First-principles data

With r2SCAN+U, we obtain for rhombohedral Tl<sub>3</sub>VF<sub>6</sub> [R-3m, rhombohedral] an average volume per atom of 19.3 Å³ per atom.

Calculations on tetragonal NbSiO<sub>4</sub> [I4<sub>1</sub>/amd, tetragonal] (T = 300 K) with DFT (r2SCAN) yield a median heat-carrier MFP of 58 nm, a thermal-conductivity-weighted median phonon group velocity of 4.6 km/s and a median phonon scattering time for heat-carrying modes of 12 ps.